DFT results

SevenNet-0 (machine-learned potential) gives Mn2IrRu2PtAl2 (P-4m2, No. 115) an elastic stiffness constant C44 of 57.03 GPa, a Poisson's ratio νH in the Hill approximation of 0.413, a polycrystalline P-wave velocity of 4.996 km s⁻¹, a polycrystalline shear wave velocity of 1.923 km s⁻¹ and a Debye characteristic temperature from elastic data of 270.1 K.
PET-OMat-S (machine-learned potential) predicts that Y3Rh2PtIn3 (P-62m, No. 189) has an elastic stiffness constant C44 of 42.87 GPa, a Poisson's ratio νH in the Hill approximation of 0.366, a polycrystalline P-wave velocity of 3.872 km s⁻¹, a polycrystalline shear wave velocity of 1.782 km s⁻¹ and a Debye characteristic temperature from elastic data of 214.2 K.
SevenNet-0 (machine-learned potential) predicts that Sc3TiPd12 (P-3m1, No. 164) has an elastic stiffness constant C44 of 23.56 GPa, a Poisson's ratio νH in the Hill approximation of 0.397, a polycrystalline P-wave velocity of 4.429 km s⁻¹, a polycrystalline shear wave velocity of 1.834 km s⁻¹ and a Debye characteristic temperature from elastic data of 245.5 K.
PET-MAD-S 1.6 (machine-learned potential) predicts that In2Al4P5Sb (P3m1, No. 156) has an elastic stiffness constant C44 of 31.83 GPa, a Poisson's ratio νH in the Hill approximation of 0.277, a HV (empirical estimate) of 5.462 GPa, a polycrystalline P-wave velocity of 5.707 km s⁻¹, a polycrystalline shear wave velocity of 3.168 km s⁻¹ and a Debye characteristic temperature from elastic data of 366.4 K.
SevenNet-0 (machine-learned potential) gives Pb2Hf7O16 (R-3, No. 148) an elastic stiffness constant C44 of 80.19 GPa, a Poisson's ratio νH in the Hill approximation of 0.340, a polycrystalline P-wave velocity of 5.176 km s⁻¹, a polycrystalline shear wave velocity of 2.550 km s⁻¹ and a Debye characteristic temperature from elastic data of 363.9 K.
DFT (r2SCAN) predicts that TiRhCoZn (F-43m) has an elastic stiffness constant C44 of 110.4 GPa, a Poisson's ratio νH in the Hill approximation of 0.298, a polycrystalline P-wave velocity of 6.135 km s⁻¹, a polycrystalline shear wave velocity of 3.292 km s⁻¹ and a Debye characteristic temperature from elastic data of 466.6 K.
DFT (LDA) gives MgSc2Fe (P4/mmm, No. 123) (remark: doubtful: differences from other cells or methods may come from unequal k-meshes, smearings or other settings) an elastic stiffness constant C44 of 45.26 GPa.
EAM (force field) gives Ag5Cu2 (I4/mmm) an elastic stiffness constant C44 of 51.74 GPa, a Poisson's ratio νH in the Hill approximation of 0.368, a polycrystalline P-wave velocity of 3.925 km s⁻¹, a polycrystalline shear wave velocity of 1.791 km s⁻¹ and a Debye characteristic temperature from elastic data of 239.4 K.